(100) aluminium antimonide surface in I-4m2, film 5.4 angstroms in thickness by GGA-PBEsol → mean nearest-neighbor separation 2.878 Å, z_max − z_min of the slab's atomic positions 3.421 Å, minimum distance between any two atoms 2.878 Å
MgO4Sn3 in Amm2, isolated sheet, 1L nanosheet by PBE+D3(BJ) → mean nearest-neighbor separation 2.104 Å, thickness between the outermost atoms 2.387 Å, unit-cell edge length a 3.917 Å, lattice parameter b 7.552 Å
(110) η-AuSn4 surface in Ccce, film 11.6 angstroms in thickness by GGA-PBE → mean nearest-neighbor separation 2.847 Å, z_max − z_min of the slab's atomic positions 10.58 Å, minimum distance between any two atoms 2.791 Å
(100) Ag2GaInSe4 surface in I-4, film 15.0 angstroms in thickness by r2SCAN meta-GGA → mean nearest-neighbor separation 2.468 Å, z_max − z_min of the slab's atomic positions 15.53 Å, minimum distance between any two atoms 2.276 Å
HfTiGe2Si2 in C2, (100) surface, 8.8 Å film by GGA-PBE → mean nearest-neighbor separation 2.602 Å, z_max − z_min of the slab's atomic positions 6.770 Å, minimum distance between any two atoms 2.570 Å
(11-20) Li2NbO6Ta surface in R-3, film 5.2 angstroms in thickness by GGA-PBE (remark: doubtful: the cells may differ in a second way, such as a distortion that only some of them made, so their differences needn't come from the stated change) → mean nearest-neighbor separation 1.878 Å, minimum distance between any two atoms 1.779 Å
(10-10) tungsten mononitride surface in P63mc, film 7.5 angstroms in thickness by GGA-PBEsol → mean nearest-neighbor separation 1.972 Å, z_max − z_min of the slab's atomic positions 5.929 Å, minimum distance between any two atoms 1.917 Å
(100) Co2Ir surface in Immm, film 5.1 angstroms in thickness by GGA-PBEsol (remark: doubtful) → mean nearest-neighbor separation 2.404 Å, z_max − z_min of the slab's atomic positions 3.552 Å, minimum distance between any two atoms 2.394 Å
(100) Cu2Pt surface in I4/mmm, film 5.5 angstroms in thickness by r2SCAN meta-GGA → mean nearest-neighbor separation 2.508 Å, z_max − z_min of the slab's atomic positions 4.093 Å, minimum distance between any two atoms 2.452 Å
(010) vanadium(IV) oxide surface in Pnma, film 3.9 angstroms in thickness by GGA-PBE → mean nearest-neighbor separation 1.787 Å, z_max − z_min of the slab's atomic positions 2.348 Å, minimum distance between any two atoms 1.778 Å
(110) germanium(IV) selenide surface in Pa-3, film 9.6 angstroms in thickness by GGA-PBEsol → mean nearest-neighbor separation 2.441 Å, z_max − z_min of the slab's atomic positions 8.612 Å, minimum distance between any two atoms 2.351 Å
ZrRu2 in P63/mmc, (10-10) surface, 13.3 Å film by GGA-PBEsol → mean nearest-neighbor separation 2.657 Å, z_max − z_min of the slab's atomic positions 11.89 Å, minimum distance between any two atoms 2.400 Å
SnGeSSe in Pmc21, (110) surface, 5.8 Å film by GGA-PBEsol → mean nearest-neighbor separation 2.465 Å, z_max − z_min of the slab's atomic positions 5.485 Å, minimum distance between any two atoms 2.376 Å
CdI2-type vanadium(IV) telluride, isolated sheet, N = 4 layers by r2SCAN+D3(BJ) → mean nearest-neighbor separation 2.712 Å, thickness between the outermost atoms 23.51 Å, average interlayer spacing 6.699 Å
(11-20) N2NbZr surface in P-6m2, film 4.6 angstroms in thickness by GGA-PBE → mean nearest-neighbor separation 2.047 Å, z_max − z_min of the slab's atomic positions 3.008 Å, minimum distance between any two atoms 1.981 Å
(0001) AgS3Ti3 surface in P63/mmc, film 11.2 angstroms in thickness by DFT-LDA → mean nearest-neighbor separation 2.382 Å, z_max − z_min of the slab's atomic positions 9.622 Å, minimum distance between any two atoms 2.295 Å